1. amorphous SiO2 surface bearing 4.1 OH groups per nm², reaction O-[C6H12BO2]* + MoO2Cl2 → O-MoOCl2(O[C6H12BO2])* at a full inhibitor layer of pinacolborane (bound by HBpin + H* → BC6H12O2* + H2; 2.8 per nm²), less one molecule per cell,, 1.45 nm² cell, gas at 10 Pa: transition-state theory on r2SCAN+rVV10 (remark: not checked against measurements; one patch of a glass that a learned potential made; the slab has a lower form; with estimated vibrations) lg(A/s⁻¹) for the forward reaction of the adsorbed reactant, T = 400 °C 11.7, log10 k_fwd (k_fwd in s⁻¹, adsorbed reactant) at 400 °C 1.0